Computed values

According to r²SCAN+rVV10, the etch step (*O)3Si(OH) + HF(g) + MeOH(g) → (*O)3SiF + CH3OH(g) + H2O(g) (HF replacing OH, with MeOH as the proton's relay) on α-cristobalite SiO$_{2}$(101) with 4.9 ≡Si-OH per nm² (one OH per surface Si bearing it) (1.63 nm² cell) (remark: this method missed its lab check on barriers) has a forward activation barrier starting from the adsorbed reactant of 0.90 eV, a transition-state energy vs. reactants at infinite separation of -0.56 eV, a reverse reaction barrier with the products still adsorbed of 0.91 eV and an overall activation energy with desorption included, taken as the largest climb from any state to a later one of 1.13 eV.